Calculations on the reaction HCl(g) → HCl(surface, split or whole) on (10-10) face of β-Si3N4, initially adsorbate-free, following HCl uptake of 2.3 molecules/nm² (surface unit cell of 1.32 nm²) with HSE06//r2SCAN+rVV10 (remark: not checked against measurements; a rebuilt layer, which a real surface needn't reach) yield an average ΔE of reaction over the coverage range from zero to the present coverage of -4.26 eV and a mean reaction energy between 1.5 nm⁻² and this coverage of -4.35 eV.